{"formula": "Ca6N3HI2", "sg": "P-3m1, No. 164", "xc": "r2SCAN shifted to the HSE06 gap", "onset of direct absorption at 1 per μm [eV]": 3.39, "calculated onset above band gap [eV]": 0.26, "onset of direct absorption at 10 per μm [eV]": 3.66, "direct absorption at 589 nm [per μm]": 0.00, "efficiency of an ideal solar cell 0.5 μm thick by direct absorption [%]": 1.7}
{"formula": "C10H11ClN3O4P", "sg": "P-1", "xc": "r2SCAN+rVV10", "mean Bader basin volume (C) [Å³]": 9.9, "mean Bader basin volume (H) [Å³]": 5.8, "mean Bader basin volume (P) [Å³]": 3.0, "mean Bader basin volume (O) [Å³]": 16.0, "mean Bader basin volume (N) [Å³]": 14.6, "mean Bader basin volume (Cl) [Å³]": 31.2}
{"formula": "Tl2MgSe2O6", "sg": "R-3m, No. 166", "xc": "r2SCAN shifted to the HSE06 gap", "onset of direct absorption at 1 per μm [eV]": 4.27, "calculated onset above band gap [eV]": 0.13, "onset of direct absorption at 10 per μm [eV]": 4.65, "direct absorption at 589 nm [per μm]": 0.00, "efficiency of an ideal solar cell 0.5 μm thick by direct absorption [%]": 0.0}
{"formula": "AgRuZrSc", "sg": "P4mm, No. 99", "xc": "DFT (r2SCAN)", "quadrupole coupling size (Zr) [MHz]": 5.21, "highest NQR line (Zr) [MHz]": 1.56, "field gradient Vzz (Ru) [×10²¹ V/m²]": 2.05, "field gradient's asymmetry (Ru)": 0.00, "quadrupole coupling size (Ru) [MHz]": 22.8, "highest NQR line (Ru) [MHz]": 6.84}
{"formula": "K2UB2O6", "sg": "R-3m, No. 166", "xc": "r2SCAN+U", "volume [Å³/atom]": 14.2}
{"formula": "Mn3Ca3N5", "sg": "P-1, No. 2", "xc": "DFT (r2SCAN)", "elastic constant (C44) [GPa]": 51.2, "elastic constant (C55) [GPa]": 49.3, "elastic constant (C66) [GPa]": 56.0, "elastic constant (C14) [GPa]": -8.0, "elastic constant (C15) [GPa]": -3.6, "elastic constant (C16) [GPa]": -12.9}
{"formula": "PtCo2Si4", "sg": "R-3m, No. 166", "xc": "DFT (r2SCAN)", "field gradient Vzz (Co) [×10²¹ V/m²]": -3.36, "field gradient's asymmetry (Co)": 0.00, "quadrupole coupling size (Co) [MHz]": 34.2, "highest NQR line (Co) [MHz]": 7.32}
{"formula": "C12H16N2OS", "sg": "P-1, No. 2", "xc": "r2SCAN+rVV10", "electrons per atom (filled shells, C 2p)": 2.8, "band centre from the valence band top (filled shells, C 2p) [eV]": -4.72, "electrons per atom (filled shells, H 1s)": 0.7, "band centre from the valence band top (filled shells, H 1s) [eV]": -5.27, "electrons per atom (filled shells, O 2p)": 4.6, "band centre from the valence band top (filled shells, O 2p) [eV]": -3.72}